Computed values

| Crystal | Symmetry | System | Method | Remark | Result |
|---|---|---|---|---|---|
| PtTiSi2 | Pmmm | - | PET-OMat-S (machine-learned potential) | doubtful: it relaxed to a cell whose proportions differ from the given one's by over 8%; without LO-TO splitting | maximum zone-center phonon frequency (no LO-TO splitting) 347 cm⁻¹ |
| RuLuBa2O6 | P4/mmm | - | vdW-DF2 | doubtful | near-EF spin polarization 48.86 % |
| Sn4AgAuPd2 | P-3m1 | +0.5% axial strain in the [0001] direction | OFR2 | - | volume 21.1 Å3/atom |
| Fr4Mg2Se3S | Cm | - | mTASK | - | computed Eg^dir 5.460 eV |
| Al12Mo | Im-3 | - | revTPSS | - | DOS near EF (about ±0.4 eV) 0.340 states/eV per atom |
| Al2Au2Ba | C2/m | at 0.5 GPa | DFT-LDA | - | optical reflectivity at a wavelength of 589 nm 69.32 %; n(589 nm) 1.376; absorption index k at 589 nm 3.506; n(193 nm) 0.934; absorption index k at 193 nm 1.647 |
| BiSn2SbTe5 | P1 | P1 configuration, 67% heteroatomic pairs | BLYP | doubtful: it includes the strain energy of another functional's geometry | formation energy from the elements -0.13 eV per atom |
| BiLiCs2I6 | Fm-3m | - | HSE06 hybrid DFT | - | computed VBM–CBM gap 2.82 eV |
| ordered MnS0.5Se0.5 | I4_1/amd | lattice fixed to that of Mg2SSe | r2SCAN meta-GGA | - | net magnetic moment μ 2.49 Bohr magnetons per atom |
| FeCo4In5 | P4/mmm | +0.8% uniaxial strain along [110] | SevenNet-l3i5 (machine-learned potential) | - | volume 15.6 Å3/atom |
| Ni4VMg3 | R-3m | -2.4% axial strain in the [11-20] direction | SevenNet-l3i5 (machine-learned potential) | - | strain-induced change in total energy 2.376 meV per atom; uniaxial stress σ (positive in tension) -2.233 GPa |
| SeOF2 | Pca2_1 | - | r2SCAN+D3(BJ) | - | computed VBM–CBM gap 4.35 eV |
| SnCd2GeP4 | Fmm2 | - | SG4 | - | computed VBM–CBM gap 0.00 eV |
| AlRhCo | P3m1 | - | PET-OMat-S (machine-learned potential) | - | bulk modulus 162 GPa |
| Sn6Pd5Au | P-3m1 | - | DFT-LDA | - | volume 19.7 Å3/atom |
| Zr5Se4 | I4/m | - | r2SCAN+SOC | - | DOS near EF (about ±0.2 eV) 0.626 states/eV per atom |